Computed values

| Formula | System | Theory | Remark | dNN(Co–C) at q = 0 [Å] | Co displacement from the ideal lattice site, charge state 0 [Å] |
|---|---|---|---|---|---|
| zinc-blende silicon carbide | substitutional Co impurity at the C site | r2SCAN | this charge state isn't settled | 2.08 | 1.60 |